DFT-LDA predicts that Be2Zn4Se4STe (space group P1) has a directionally averaged hole effective mass (harmonic mean) of 0.324 m₀.
PET-OMAD-S (machine-learned potential) predicts that Ag2GeS3 (space group Cc) has a G_VRH of 16.33 GPa, a Young's modulus (Voigt–Reuss–Hill average) of 44.94 GPa, a Poisson's ratio (Hill) of 0.376, a longitudinal wave velocity of the polycrystalline aggregate of 4.072 km s⁻¹, a transverse wave speed cT in a polycrystalline solid of 1.817 km s⁻¹ and a θD from elastic constants of 219.4 K.
SCAN gives HfNiP (space group P6_3/mmc) a formation energy of -1.15 eV/atom.
r2SCAN+rVV10 predicts that Ru8Ga (space group I4/mmm) has a formation energy of 0.03 eV/atom.